First-principles data

We ran LDA on r2SCAN+rVV10 geometries on a free-standing α-Al₂O₃(0001) thin film (corundum, R3̄c, 8 cation layers) (indexed on a 4.8 × 4.8 × 13.0 Å cell, with 2 H2O taken up on each face per 20 Å² cell) (remark: not checked against measurements) and found that its formation energy from bulk corundum (α, R3̄c) and free H₂O molecules at 0 K is -115.5 meV per cation.